Calculated properties

r2SCAN gives an O atom (bonded to 2 In, 1 Ga and 1 Zn; 3.64 Å from the defect) at interstitial H (charge -1; as a hydroxyl; nearest metals Zn at 2.4 Å, Ga at 2.4 Å, Ga at 2.5 Å, Ga at 2.6 Å and In at 2.7 Å) in amorphous InGaZnO₄ with a low mass density of 5.53 g cm⁻³ (remark: not checked against measurements; a learned potential made the glass; metals trap two of the electrons, and in HSE06 such forms are almost never as stable as charge +1; includes a lasting rearrangement of the glass; without the cell's charged background, about 0.2 eV higher per unit of positive charge; with the core hole its sign may differ) an initial-state contribution to the O 1s binding energy shift from the average over O atoms in the defect-free film of 0.54 eV and an O 1s binding energy shift in the initial-state approximation, relative to the same atom without the defect of -0.16 eV.